MoNb4TaW6 (I4/mmm) by PET-MAD-S 1.6 (machine-learned potential) => Hill-averaged shear modulus GH 67.12 GPa, polycrystalline Young's modulus (Hill) 178.7 GPa, highest zone-center phonon frequency of the computed cell 217.7 cm⁻¹, ΔE_mix vs. P4/mmm TaNb2W3 and P4/mmm MoNb2W3 -1.607 meV per atom, Poisson's ratio νH in the Hill approximation 0.331, vL (polycrystal) 4.288 km s⁻¹
Fe7Co (Im-3m) by GGA-PBEsol => formation energy per atom 0.00 eV per atom
Pd2PtTa (P4/mmm), lattice parameters set to VPd2Pt values by HISS (remark: without LO-TO splitting) => highest Γ-point phonon frequency 217 cm⁻¹
Al3GaN3P (Cm), +3% (010) biaxial strain by HSE => V/N 13.4 Å³ per atom
tetragonal Pt2Si by r²SCAN => lowest optical phonon frequency at Γ (imaginary shown as negative) 34.97 cm⁻¹
NbW2 (Cmcm), -1.2% (100) biaxial strain by HISS+SOC => mean density of states in a window of roughly ±0.2 eV centred on EF 0.330 states/eV per atom, ΔE vs. the undeformed cell 7.317 meV per atom, mean in-plane stress σ∥ (positive = tensile) -6.218 GPa
WTiS2Se2 (R3m) by rVV10 => V/N 20.5 Å³ per atom
AlCu2Y (R-3m) by GGA-PBEsol => directionally averaged resistivity–mean free path product 13.55 10⁻¹⁶ Ω m², basal-plane ρλ 11.32 10⁻¹⁶ Ω m², out-of-plane (c-axis) ρλ product 22.40 10⁻¹⁶ Ω m², Poisson's ratio νH in the Hill approximation 0.287, vL (polycrystal) 4.718 km s⁻¹, polycrystalline shear wave velocity 2.576 km s⁻¹